Simulation summary

HSE06 predicts that a sodium-on-strontium substitution adjacent to a sodium-on-strontium substitution in tetragonal SrTiO3 (I4/mcm) (charge -1, spin 1/2, about C1 symmetry, nucleus: Na with 11 O at 2.60 to 2.97 Å, part of the defect, 6.19 Å from the atom with the most spin) (remark: this charge is never the stable one; some of the distortion may be the host's own; the isotropic part lacks core polarization) has an isotropic hyperfine constant A_iso of ²³Na of 0.00 MHz and an anisotropic HFCC b for Na-23 (A_parallel = a + 2b) of 0.08 MHz.